We ran r2SCAN meta-GGA on BaAu2Si2 in Fddd and found that its product of resistivity and electron mean free path along the least favourable axis is 39.2 ×10⁻¹⁶ Ω m². We ran r2SCAN meta-GGA on NiFeS4 in P2_1/c and found that its 3d orbital population per Ni atom (occupied states) is 8.5, its occupied Ni 3d band center relative to the valence band maximum is -2.84 eV, its 3d orbital population per Fe atom (occupied states) is 6.8, its occupied Fe 3d band center relative to the valence band maximum is -1.79 eV, its 3p orbital population per S atom (occupied states) is 4.4 and its occupied S 3p band center relative to the valence band maximum is -5.00 eV. We ran r2SCAN meta-GGA on Y3Al3Sn2 in Cmcm and found that its Drude plasma energy ħΩ_p is 2.84 eV, its root-mean-square Fermi velocity is 3.97 ×10⁵ m/s, its ρ0 × λ is 25.7 ×10⁻¹⁶ Ω m², its smallest principal plasma frequency is 2.21 eV, its largest principal plasma frequency is 3.44 eV and its resistivity scaling figure of merit ρλ for the best axis is 17.7 ×10⁻¹⁶ Ω m². We ran r²SCAN+rVV10 on Cu2GaCl6 in P-1 and found that its electron band mass is 9.40 m₀. We ran r²SCAN+rVV10 on PdZrTe2 in P2_1/c and found that its 4d orbital population per Pd atom (occupied states) is 9.3, its barycentre of the filled part of the Pd 4d band referenced to the Fermi energy is -3.40 eV, its 4d orbital population per Zr atom (occupied states) is 2.9, its barycentre of the filled part of the Zr 4d band referenced to the Fermi energy is -2.70 eV, its 5s orbital population per Te atom (occupied states) is 1.8 and its barycentre of the filled part of the Te 5s band referenced to the Fermi energy is -11.31 eV. We ran r²SCAN+rVV10 on Cs3Cr2Se4 in C2/c and found that its μ0M is 0.27 T and its spin polarisation at the Fermi level is 100 %. When Zr6MnAu in I4/mmm is calculated with r2SCAN meta-GGA (remark: metallic, and in good metals electrons carry most of the heat), the bulk/shear modulus ratio is 2.95, the vl is 4.32 km/s, the transverse elastic wave velocity vt is 2.09 km/s, the Debye sound velocity vD is 2.35 km/s, the ΘD is 252 K and the minimal lattice thermal conductivity (k_min) is 0.62 W/(m·K). We ran r²SCAN shifted to the HSE06 gap on Na3PmEr2S6 in C2/m and found that its long-wavelength refractive index is 2.22, its optical dielectric constant is 4.92, its real refractive index (589 nm) is 2.32, its zero-frequency electronic birefringence Δn(0) is 0.117, its birefringence at a wavelength of 589 nm is 0.145 and its Abbe number Vd is 15.